{"formula": "TiIr3Al2", "sg": "P4/mmm", "case": "(102) surface", "xc": "r2SCAN", "work function φ [eV]": 4.19}
{"formula": "tetragonal Ga₈CuSc₂(001) slab", "sg": "P4/mmm", "xc": "r2SCAN", "work function φ [eV]": 4.48}
{"formula": "tetragonal AlIn₅Hf₄(211) slab", "sg": "P4/m", "xc": "r2SCAN", "work function φ [eV]": 4.22}
{"formula": "cubic Al₂Mo₃C(211) slab", "sg": "P4₁32", "xc": "r2SCAN", "work function φ [eV]": 4.08}
{"formula": "orthorhombic RuCoMn₆(131) slab", "sg": "Cmmm", "xc": "r2SCAN", "work function φ [eV]": 3.96}
{"formula": "tetragonal InTi₅Sb₂(100) slab", "sg": "I4/mcm", "xc": "r2SCAN", "work function φ [eV]": 3.34}
{"formula": "ScPtBi", "sg": "F-43m", "case": "(100) surface", "xc": "r2SCAN", "work function φ [eV]": 3.92}
{"formula": "zinc-blende indium bismuthide(110) slab", "xc": "r2SCAN+rVV10", "work function φ [eV]": 4.26}
{"formula": "orthorhombic SnNi₃(121) slab", "sg": "Pmmn", "case": "non-spin-polarized", "xc": "r2SCAN", "work function φ [eV]": 4.71}
{"formula": "orthorhombic InNiMg₄(011) slab", "sg": "Immm", "case": "non-spin-polarized", "xc": "r2SCAN", "work function φ [eV]": 3.75}
{"formula": "cubic GaIrTi₆(210) slab", "sg": "Pm3̄", "xc": "LDA", "work function φ [eV]": 4.16}
{"formula": "Li2IrIn8", "sg": "P4/mmm", "case": "(113) surface", "xc": "r2SCAN", "work function φ [eV]": 4.05}
{"formula": "tetragonal MnMo₂B₂(221) slab", "sg": "P4/mbm", "xc": "r2SCAN", "work function φ [eV]": 4.45}
{"formula": "Nb3Si2", "sg": "P4/mbm", "case": "(211) surface", "xc": "r2SCAN", "work function φ [eV]": 4.19}
{"formula": "tetragonal Cu₂NdGe₂(116) slab", "sg": "I4/mmm", "xc": "r2SCAN", "work function φ [eV]": 3.87}
{"formula": "Ba6Bi3O", "sg": "Cmc21", "case": "(110) surface", "xc": "r2SCAN+rVV10", "work function φ [eV]": 2.61}